First-principles data

BaPtO3 in P6_3mc by r²SCAN => cell volume per atom 16 Å³/atom
FeAl5 in I4/mcm, double counting: fixed, kelvin: 600 by r²SCAN+DMFT at 600 K with a fixed double counting => DMFT magnetic-ion character of the band-edge states (lesser of the two edge values, 0 if there is no gap or a broad band defines it) 0.00 %
fluorite-type SrCl2 in Fm-3m by diffusion Monte Carlo on cohesion (with LDA's fixed nodes) => E_coh (DMC) 4.34 eV/atom [lab value: cohesive energy = 295.2 kcal/mol, or 4.267 eV per atom]
cubic perovskite RbPbCl3 by HSE06 => calculated min. direct gap 2.76 eV